At the HSE06 level, a complex of a Ga vacancy and 3 added H near the a-SiO₂/a-InGaZnO₄ interface (at a depth of 2.6 Å in amorphous InGaZnO₄ from interface 1) (remark: one site in one model; the passivant doesn't stay bonded at the defect; this method missed its lab check) shows an A_iso(17O) of the atom with the highest spin population, q = +5 of -45.8 MHz.

At the HSE06 level, a complex of a Ga-for-Al substitution and a Zr-for-Al substitution in wurtzite aluminum nitride (P6₃mc) (charge 0, spin 1/2, about Cs symmetry, nucleus: Al with 4 N at 1.85 to 1.90 Å, 3.25 Å from the atom with the most spin, mean of 2 alike) (remark: the isotropic part lacks core polarization) shows an a_iso(²⁷Al) of 5.24 MHz and an axial part b of the aluminum-27 hyperfine interaction (A∥ = A_iso + 2b) of 0.69 MHz.

At the PBEsol with a finer k-mesh on r²SCAN+rVV10 geometries level, a shorted capacitor of wurtzite Al0.67Sc0.33N (0001) between Mo(110) electrodes (8 cation planes thick, ordered alloy with zigzag chains of the rarer cation, bcc Mo strained to fit the film, single domain, with In in place of all the outermost cations at its top interface) (remark: not checked against measurements; an interface reacted) shows a Eup − E_down per unit area of -0.44 J/m².

At the PBEsol level, the band of the rock of CH3 bonded to C (mixed with the C-C stretch of CH3 bonded to C; rock of CH3 bonded to N; the lower in wavenumber of 2 such; 3 modes per cell) at the reacting site after the step Si-H* + Hf(NEtMe)4 → Si-Hf(NEtMe)3* + HNEtMe on Si(100)-(2×1):H with one H bonded to each Si of every dimer (in-plane cell area of 1.2 nm²) (remark: not checked against measurements; the product may have lower forms; rough, from few k-points) shows an in-plane infrared intensity Ix + Iy per cell of 3.8 km/mol.

At the r²SCAN level, vacancy-mediated Fe diffusion in zirconium mononitride (Fm3̄m) (substitutional on the Zr site, paired with V_Zr) shows a QTAIM charge of Fe in the ground-state configuration of 1.10 e, a local magnetic moment on Fe in the most stable configuration of 3.26 μB, a ΔV_rel (ground state) of -6.5 Å3 and a shortest Fe-N distance in the lowest-energy state of 2.24 angstrom.

At the TASK level, interstitial H near the interface of Al2SiO5 on GaN(0001) (3.3 Å into the amorphous Al2SiO5 from interface 2, the N face, (000-1), of GaN against Al2SiO5, bonded to 1 O at charge +1, bonded to 2 Al at charge -1) (remark: one site in one model; one charge is only metastable; the same calculation in HSE06 missed its lab check) shows a (+1/0) charge transition level above the VBM of GaN of 4.43 eV.

At the LDA level, GaN in the flat-layer P6_3/mmc-type hexagonal structure (planarity imposed), with Ca on 12.5% and Ge on 12.5% of cation sites (fully relaxed, single Ga₃₆Ca₆Ge₆N₄₈ SQS) (remark: not checked against measurements) shows a relative energy with respect to the wurtzite phase of 380.2 meV per formula unit.

According to rev-vdW-DF2 with HSE06 band edges, W on Zn's site in Zn2SnO4 (P4122) (on the 4a site with 6 O neighbours at a mean 2.13 Å, with the pure elements as reservoirs) (remark: a lower state may be missing; an unsure finite-size correction; not checked against measurements) has an E_form (EF at midgap) of -1.54 eV and a most stable charge state with the Fermi level at midgap of 3 e.

According to HSE06+D3(BJ), the S_O defect near the amorphous HfO₂/1L MoS₂ interface (site in the amorphous HfO₂ film, 6.0 Å off interface 1, CN = 3 (Hf)) (remark: one site in one model) has a total spin magnetisation in charge state +2 of 0.00 μB, a distance from the S atom to its nearest bonded neighbor, O, in the +2 charge state of 1.716 angstrom and an intrinsic atomic orbital charge, S atom, q = +2 of 0.05 e.

At the r²SCAN level, a complex of the C interstitial and an Al-site vacancy in Mo₃Al₈ (C2/m) (Al(4i) vacancy, first neighbor Mo at 2.55 Å, β = 101°) (remark: not checked against measurements) shows a formation energy above that of the most favorable C site, at the Al-rich extreme where the formation energy of a native defect falls to zero of 1.17 eV, a formation energy above that of the most favorable C site, at the Mo-rich extreme where the formation energy of a native defect falls to zero of 0.13 eV and a relative formation energy of C (most stable site = 0) at chemical potentials midway between the two limits of 0.65 eV.

At the DD-RSH-CAM level, a Si-for-O substitution in wurtzite zinc(II) oxide (P6₃mc) (remark: the host's gap may be too wide) shows a transition level ε(4+/2+) measured down from the CBM of 0.89 eV.

At the HSE06 on r²SCAN+rVV10 geometries level, a bilayer of GaSe-type GaInS2 (S-In-Ga-S from the bottom) on SnS2 in AbC BaaB stacking (anion positions in capital letters, lowest plane first, strained to remove the lattice mismatch) (remark: not checked against measurements) shows a valence band maximum with respect to the top-side vacuum level, at 0.28 of the Γ→K distance of -6.627 eV, a fraction of the VBM state localized on layer 1 from the bottom of 14 %, a fraction of the VBM state localized on layer 2 from the bottom of 86 %, a M-point conduction-band minimum (CBM) measured from the upper-surface vacuum level of -4.579 eV, a contribution of layer 1 from the bottom to the conduction band minimum of 98 % and a contribution of layer 2 from the bottom to the conduction band minimum of 2 %.

At the optB88-vdW on rev-vdW-DF2 geometries level, an ordered monolayer of the amine C8H19N (R-NH2 → RNH2*, R = octyl) on bare WC(0001), ending in W (grafting density 4.55 molecules/nm², 1 per simulation cell) (remark: not checked against measurements; noisy by about 0.05 eV) shows a bare-substrate work function of 5.07 eV.

According to RPBE//rev-vdW-DF2, the reaction Ni(iPr-dad)2* → Ni(CH3CH(CH3)NCHCHNC(CH3)CH3)(iPr-dad)* + H* on Ni/Si-terminated NiSi(111) precovered with 2.6 Si per nm² (1.54 nm² cell, iPr-dad: 1,4-diisopropyl-1,4-diazabutadiene) (remark: DFT didn't follow the whole path; the reactant is unbound in this method, so this means little) has a forward activation barrier from the adsorbed reactant of 0.75 eV.

According to r²SCAN, the bound H–vacancy pair, with the vacancy on the Si site, in molybdenum disilicide (I4/mmm) (H neighboring 1 Mo and 4 Si, vacancy creation included, reference states: H₂(g) for added H, elemental silicon for removed Si) (remark: not checked against measurements; vacancy energies converge slowly with the cell's size in this crystal) has a solution energy without ZPE correction of 1.97 eV and a solution energy E_sol including zero-point energy of 1.98 eV.

At the r²SCAN on HSE06 geometries level, a complex of a Hf-for-Al substitution and an O-site vacancy in α-aluminium oxide (charge 0, spin 1/2, about C1 symmetry, nucleus: O with 4 Al at 1.86 to 2.02 Å, 3.01 Å from the atom with the most spin) shows a nuclear quadrupole coupling constant of ¹⁷O of 2.52 MHz and a spin-up minus spin-down electron count in the atom's Voronoi cell of 0.030 electrons.

According to RPBE on rescaled PBEsol geometries, the cobalt (354) surface (Fm3̄m) (stepped surface with (111) terraces, unreconstructed) (remark: not checked against measurements) has a surface energy σ of 2.07 J/m². In the lab, Co (Fm-3m) shows a mean surface energy of 1.95 J/m² (solid at melting point).

At the HSE06 on r²SCAN geometries level, an In atom (bonded to 6 O; 3.84 Å from the defect) at an O vacancy holding two H (charge 0; as two H on metals; the missing O was bonded to 1 In, 1 Ga and 1 Zn; nearest metals Ga at 1.8 Å, Zn at 1.9 Å, In at 2.2 Å, Ga at 3.2 Å and Ga at 3.5 Å) in amorphous In-Ga-Zn oxide (In:Ga:Zn = 3:2:1) (remark: such values missed their lab check, which had only other elements; a learned potential made the glass) shows a QCC C_Q for In-115 of -208 MHz.

At the LC-ωPBE-D3(BJ)/SMD//B3LYP-D4 level, Si–Br bond cleavage by F⁻ in Si(SiH₃)₃–Br (a cluster model of halogen-etched silicon) in aqueous solution (etchant 1 mol dm⁻³, 1 additional explicit solvent water, associative mechanism) (remark: this method missed its lab check; the change with temperature is unreliable; rough, as its top isn't a saddle; with so few waters the barrier may be far off) shows a log10(k_Eyring/s⁻¹) per bond at 80 °C with 1 mol/L etchant of 7.5.

At the rev-vdW-DF2 level, an ordered monolayer of the phosphonic acid C12H27O3P (R-PO(OH)2 → RPO3H* + ½ H2, R = dodecyl) on pristine Ru(0001) (grafting density 4.54 molecules/nm², 2 per simulation cell) (remark: not checked against measurements) shows a monolayer formation energy per molecule from the uncoated substrate and the vapor (negative values favorable) of -3.02 eV, a ΔE_rxn per unit area (vs uncoated surface + gas, negative if exothermic) of -13.7 eV/nm² and a bare-substrate work function of 5.34 eV.

According to HSE06 ΔSCF on r²SCAN geometries, a Tc-for-Ti substitution in rutile titania (P4₂/mnm) (charge +3, atom: Ti with 6 O at 1.83 to 2.14 Å, 3.6 Å from the defect) (remark: such values missed their lab check, which had only other elements) has a Ti 2p core-level shift (CLS) referenced to the ideal bulk crystal of -0.14 eV.

At the level of a collision-limit estimate on PBE0-D3(BJ), the gas-phase reaction HfCl(OMe)3 → Hf(OMe)3 + Cl (remark: not checked against measurements) shows a log10(k∞,max/s⁻¹) at 200 °C of -38.7, a log10(k∞,max/s⁻¹) at 300 °C of -28.8 and a log10(k∞,max/s⁻¹) at 400 °C of -21.9.

According to HSE06 ΔSCF on r²SCAN geometries, a complex of a Mo-for-In substitution and the O self-interstitial in c-indium sesquioxide (charge +1, on the In site with 6 O at 2.13 to 2.23 Å, atom: O with 1 Mo at 1.80 Å, 2 In at 2.22 to 2.35 Å and 1 O at 2.32 Å, part of the defect) (remark: such values missed their lab check) has an O 1s core-level shift (CLS) referenced to the ideal bulk crystal of 0.61 eV.

According to HSE06, Al on C's site next to Be on C's site in C (Fd-3m) (charge 0, spin 1/2, about Cs symmetry, nucleus: C with 3 C at 1.50 to 1.53 Å and 1 Al at 1.87 Å, 2.78 Å from the atom with the most spin, mean of 2 alike) has a principal ¹³C hyperfine coupling constant of smallest magnitude of 11.6 MHz, a middle principal component of the carbon-13 HFC tensor (ordered by magnitude) of 12.0 MHz, an A(¹³C) principal value (largest in magnitude) of 40.3 MHz and a core contribution to A_iso(¹³C) of -10.3 MHz.

According to LAK on r²SCAN geometries, an O atom (bonded to 2 In, 1 Ga and 1 Zn; 3.54 Å from the defect) at interstitial H (charge +1; as a hydroxyl; nearest metals In at 2.6 Å, In at 2.7 Å, In at 2.8 Å, In at 2.9 Å and Ga at 3.1 Å) in amorphous In-Ga-Zn-O (In:Ga:Zn = 4:2:3) (remark: such values missed their lab check; a learned potential made the glass) has a ¹⁷O quadrupolar coupling constant C_Q of -3.07 MHz.

According to r²SCAN, the bound F–vacancy pair, with the vacancy on the C site, in tantalum hemicarbide (P3̄m1) (F coordinated by 6 Ta) has a lowest of the three local vibrational mode energies of F (host atoms fixed) of 29 meV, a second-lowest of the three local vibrational mode energies of F (host atoms fixed) of 29 meV and a vibrational quantum hν of F in a rigid host (stiffest of three modes) of 30 meV.

At the optB88-vdW//rev-vdW-DF2 level, (CH3)2NNH2 adsorbed on Ir(111) precovered with 1.9 hfac per nm² (1.61 nm² cell, hfac: hexafluoroacetylacetonate) (remark: the same calculation in rev-vdW-DF2 missed its lab check on clean surfaces) shows an adsorption energy E_ads (negative = bound) of -2.32 eV.

At the r²SCAN+rVV10 level, the band of the Ga-O stretch of OH bonded to Ga (the lower in wavenumber of 2 such; one mode per cell) at the reacting site before the step O-H* + Si(OEt)4 → O-Si(OEt)3* + EtOH on OH-terminated amorphous InGaZnO₄ (6.9 OH nm⁻²) (in-plane cell area of 1.2 nm²) (remark: such values missed their lab check in r2SCAN+rVV10; one small patch, and a learned potential made the glass) shows a ν̃_harm of 627 cm^-1.

According to HSE06 on r²SCAN geometries, an O atom (bonded to 1 In and 3 Zn; to 1 In and 2 Zn without the defect; 3.43 Å from the defect) at an O vacancy holding one H (charge -1; as H on metal; the missing O was bonded to 1 In and 3 Zn; nearest metals Zn at 1.9 Å, Zn at 2.0 Å, Zn at 2.1 Å, In at 2.2 Å and Zn at 3.1 Å) in In-Zn-O in the amorphous phase (In:Zn at. ratio 1:3) (remark: such values missed their lab check; a learned potential made the glass; it may ionize in a larger cell; metals trap two of the electrons, and in HSE06 such forms are almost never as stable as charge +1) has a ¹⁷O quadrupolar coupling constant C_Q of 2.54 MHz.

According to RPBE, a Σ9 (221)/[11̄0] symmetric tilt grain boundary in face-centred cubic Al (0 K tensile test normal to the GB at fixed cross section, bicrystal model with 80 sites, 5.6 Å smallest width and 14 Å GB spacing, plane waves up to 450 eV, elongation relative to the clean bicrystal, tension positive) (remark: not fully relaxed) has a stress along the loading direction at 21% strain of 5.2 GPa.

According to r²SCAN ΔSCF, an O atom (of a hydroxyl; neighbours Zn at 2.06 Å (which has 4 O), Zn at 2.14 Å (5 O), Zn at 2.15 Å (4 O); H at 0.976 Å; 0.98 Å from the defect) at interstitial H (charge -1; as a hydroxyl; nearest metals Zn at 2.4 Å, Zn at 2.5 Å, Zn at 2.7 Å, Zn at 2.8 Å and In at 2.8 Å) in In-Zn-O in the amorphous phase (In:Zn at. ratio 1:5) (remark: a learned potential made the glass; it may ionize in a larger cell; metals trap two of the electrons, and in HSE06 such forms are almost never as stable as charge +1; includes a lasting rearrangement of the glass; without the cell's charged background, about 0.2 eV higher per unit of positive charge) has an O 1s core-level shift (CLS) from the mean O binding energy in the pristine film of 1.41 eV.

According to r²SCAN+rVV10, the reaction C=C + NH3 → C(NH2)-CH of one molecule with one C=C bond in amorphous carbon hydrogenated to 36 at.% H (model composition C₉₆H₅₄) (arithmetic mean across 3 typical bonds) (remark: this method missed its lab check on reaction energies; the glass is a bond-switching model) has a reaction energy ΔE referenced to the isolated molecule and the bare glass, negative if favorable of 1.11 eV.